Simulation summary

We ran TASK on near-interfacial V_O in an amorphous SiO2/InGaZnO4 bilayer, both layers amorphous (d_int = 1.5 Å (in a-SiO2, from interface #2)) (remark: one site in one model; one charge is only metastable; includes a wider rearrangement of the stack; an unsure charge correction; the same calculation in HSE06 missed its lab check) and found that its defect level (+2/+1) above EV of a-InGaZnO4 is 4.33 eV.
When oxygen interstitial close to the amorphous HfO2/amorphous InGaZnO4 interface (depth 1.6 Å in a-InGaZnO4 from interface 1, coordination: 1 In + 1 O + 1 Zn (q = 0), 1 Hf + 1 In + 1 Zn (q = -2)) is calculated with TASK (remark: one site in one model; includes a wider rearrangement of the stack; not converged with the cell's size; the same calculation in HSE06 missed its lab check), the defect level (0/-2) above EV of a-InGaZnO4 is 1.18 eV.